formula & system & theory & remark & transition level ε(-2/0) measured down from the CBM [eV] \\
\hline
O interstitial in 2:1:2 (In:Ga:Zn) amorphous In-Ga-Zn oxide & at a site where it rests at charge 0 as a peroxide ion, with O bonded to Zn at 1.99 Å, Zn at 1.99 Å, and O bonded to Zn at 1.96 Å, In at 2.24 Å & HSE06 hybrid DFT & a learned potential made the glass; not checked against measurements, and a related check on crystals missed; the RPA puts such levels lower in energy; one site in one model & 0.55 \\